compound	space group	system	theory	result
NbMo₂CrN₄	No. 156	fixed HfMo₂CrN₄ cell	r2SCAN meta-GGA	mean nearest-neighbor separation 2.160 Å
TaSn₃Se₈	No. 164	fixed TaSn₃S₈ cell	r2SCAN+D3(BJ)	mean nearest-neighbor separation 2.627 Å; average Se-site bond length (3 nearest neighbors) 2.628 Å
Sn₅Se₂I₆	No. 12	fixed Pb₅Se₂I₆ cell	r2SCAN+rVV10	mean nearest-neighbor separation 3.000 Å; avg. 1NN shell distance (Sn site) 2.975 Å
Sr₃LiPd₃	No. 63	+5.4% [010]/[100] shear strain	r2SCAN meta-GGA	mean nearest-neighbor separation 2.850 Å; shortest center-to-vertex distance in the Sr coordination polyhedron 3.034 Å; d_max from Sr to its first coordination shell 3.988 Å
ordered PbSe₀.₅S₀.₅	No. 123	+3% [001]/[110] shear strain	HSE06 hybrid DFT	mean nearest-neighbor separation 3.036 Å; shortest center-to-vertex distance in the Pb coordination polyhedron 3.036 Å; d_max from Pb to its first coordination shell 3.038 Å
Co₂FeB₂	No. 127	fixed W₂FeB₂ cell	DFT (PBEsol)	mean nearest-neighbor separation 2.096 Å; average Co-site bond length (6 nearest neighbors) 2.293 Å
MoCu₂B₄	No. 71	+2.25% strain along the [010] axis, no transverse cell relaxation	r2SCAN meta-GGA	mean nearest-neighbor separation 1.956 Å; shortest center-to-vertex distance in the Cu coordination polyhedron 2.168 Å; d_max from Cu to its first coordination shell 2.345 Å
BeCd₆Te₇	No. 146	fixed BeHg₆Te₇ cell	DFT (PBEsol)	mean nearest-neighbor separation 2.683 Å; average Cd-site bond length (4 nearest neighbors) 2.813 Å
ordered In₀.₇₅Ga₀.₂₅As	No. 38	+4.5% equibiaxial strain in (001), other strain components zero	DFT (PBEsol)	mean nearest-neighbor separation 2.630 Å; shortest center-to-vertex distance in the As coordination polyhedron 2.567 Å; d_max from As to its first coordination shell 2.765 Å
Mg₃HgZnSe₅	No. 160	fixed Mg₃HgZnS₅ cell	HSE06 hybrid DFT	mean nearest-neighbor separation 2.434 Å; average Se-site bond length (4 nearest neighbors) 2.456 Å
InVO₄	No. 88	+1.5% [100]/[001] shear strain	HSE06 hybrid DFT	mean nearest-neighbor separation 1.799 Å; shortest center-to-vertex distance in the V coordination polyhedron 1.714 Å; d_max from V to its first coordination shell 1.721 Å
La₂AsPO₈	No. 82	+2% strain along the [100] axis, no transverse cell relaxation	HSE06 hybrid DFT	mean nearest-neighbor separation 1.768 Å; shortest center-to-vertex distance in the P coordination polyhedron 1.550 Å; d_max from P to its first coordination shell 1.551 Å
Co₂PdPt₄	No. 107	fixed Co₂PdNi₄ cell	DFT (PBEsol)	mean nearest-neighbor separation 2.434 Å; average Pt-site bond length (12 nearest neighbors) 2.534 Å
SnSi₄C₇	No. 38	fixed GeSi₄C₇ cell	r2SCAN+rVV10	mean nearest-neighbor separation 1.599 Å; average Sn-site bond length (3 nearest neighbors) 1.883 Å
BaCo2Sn2	I4/mmm	on the lattice of BaCo2Ge2	DFT (PBEsol)	mean nearest-neighbor separation 2.575 Å; average Sn-site bond length (4 nearest neighbors) 2.409 Å
MoSiGe	P3212	+1.5% biaxial strain in the (11-20) plane, other dimensions held	r2SCAN meta-GGA	mean nearest-neighbor separation 2.633 Å; shortest center-to-vertex distance in the Ge coordination polyhedron 2.630 Å; d_max from Ge to its first coordination shell 2.788 Å